Simulation summary

A Hf atom (in C9H24HfN3; bonded to 3 N, and to O of the surface) of the adsorbed product of the step Hf(NEtMe)4 → Hf(NEtMe)3* + NEtMe* on siloxane-terminated α-quartz SiO2(0001) surface (surface coverage 0.70 nm⁻²) was studied in r2SCAN on r2SCAN+rVV10 geometries (remark: the product may have lower forms), where its Bader charge of Hf (ground state) equals 2.38 e, its Bader charge of Hf (with the core hole, counting its charge) equals 2.42 e and its adsorbate's gain of Bader electrons with the core hole (which overstates the charge transfer) equals 0.21. An O atom (neighbours In at 2.08 Å (which has 5 O), In at 2.09 Å (4 O), In at 2.18 Å (6 O); 2.61 Å from the defect) at an O vacancy (charge 0; the missing O was bonded to 3 In and 1 Zn; nearest metals In at 1.7 Å, Zn at 1.9 Å, In at 2.5 Å, In at 2.6 Å and In at 3.2 Å) in amorphous mixed oxide of indium, gallium and zinc in the atomic proportions 2:1:3 was studied in LAK ΔSCF on r2SCAN geometries (remark: not checked against measurements; a learned potential made the glass; includes a lasting rearrangement of the glass), where its core-level O 1s binding-energy shift (relative to its element's mean in the defect-free film) equals -1.14 eV. The reaction 1/2 F2(g) → F(surface) on F/Ru(10-10) with 6.5 F atoms nm⁻² adsorbed on the originally clean surface (A = 0.92 nm² per surface cell) was studied in r2SCAN+rVV10 (remark: this method missed its lab check; its electronic state is in doubt; r2SCAN+rVV10's magnetism here may be an artefact), where its mean reaction energy (from zero up to this coverage) equals -3.47 eV and its mean reaction energy (from 4.4 per nm² up to this coverage) equals -3.28 eV. A Co atom (in C11H10Co2O5; bonded to 4 C, and to 3 Al of the surface) of the adsorbed product of the step CCTBA → CO* + C11H10Co2O5* (CCTBA dissociates at its Co-C bond) on bare Al(111) (coverage 0.91 per nm²) was studied in RPBE ΔSCF on r2SCAN+rVV10 geometries (remark: not checked against measurements; the product may have lower forms; less sure for a transition metal in a compound), where its core-level Co 2p3/2 binding-energy shift (relative to Co bonded to 5 C and Co in gaseous CCTBA, after adding the adsorbate-free surface's work function) equals -3.04 eV.